Simulation summary

tetragonal PtAg8 (space group I4/mmm, tetragonal)
functional: HSE
remark: doubtful: it includes the strain energy of another functional's geometry
energy of formation: -0.02 eV/atom

WSnS4 (space group Cm)
functional: HSE
remark: doubtful: it includes the strain energy of another functional's geometry
energy of formation: -0.27 eV/atom

monoclinic SiGe3O8 (space group Cc, monoclinic)
functional: r²SCAN
energy of formation: -2.07 eV/atom

hexagonal Hf3Rh2PdAl3 (space group P-62m, hexagonal)
functional: HSE
remark: doubtful: it includes the strain energy of another functional's geometry
energy of formation: -0.98 eV/atom

monoclinic La3Y5O12 (space group Pm, monoclinic)
functional: MACE-MPA-0 (machine-learned potential)
energy of formation: -3.55 eV/atom

Ti2CoIn (space group C2/m)
functional: HSE
remark: doubtful: it includes the strain energy of another functional's geometry
energy of formation: -0.15 eV/atom

tetragonal LaPb (space group I4_1/amd, tetragonal)
functional: DFT-LDA
remark: doubtful: it includes the strain energy of another functional's geometry
energy of formation: -0.58 eV/atom

Zr2CoRh2Ni3 (space group F222)
functional: PET-OMat-S (machine-learned potential)
energy of formation: -0.49 eV/atom